Computed values

hydroxylated α-cristobalite SiO2(101) (single silanols, 4.9 OH/nm²), band of the symmetric C-H stretch of CH3 bonded to Si (3 modes per cell) at the reacting site before the step O-SiMe3* + SiCl4 → O-SiCl3* + SiMe3Cl (earlier: SiMe3(NMe2) binds at O-H and loses NMe2 as HNMe2), 1.6 nm² per periodic cell; HSE06-D3(BJ); d_avg of the bonds involved in the stretching mode 1.094 Å
otherwise hydrogen-terminated Si(110) surface, band of the Ge-Si stretch of SiH bonded to two Cl and Ge (one mode per cell) at the reacting site after the step SiH2Cl2(g) → SiHCl2* + H* (at two bonded surface atoms (bare Ge and bare Ge)), 1.3 nm² per periodic cell; PBEsol (remark: the product may have lower forms); d_avg of the bonds involved in the stretching mode 2.400 Å
a-InGaZnO4 with 6.9 surface OH sites per nm², band of the O-H stretch of hydrogen-bonded OH bonded to Ga and In (one mode per cell) at the reacting site before the step O-SiH3* + H2O → O-SiH2(OH)* + H2 (earlier: SiH3(NiPr2) binds at O-H and loses NiPr2 as HNiPr2), 1.2 nm² per periodic cell; r²SCAN+rVV10 (remark: one small patch, and a learned potential made the glass); d_avg of the bonds involved in the stretching mode 0.983 Å; Cartesian force constant of the bonded pair projected onto the bond axis 40.2 eV/Å²; length of the H···O hydrogen bond 1.82 Å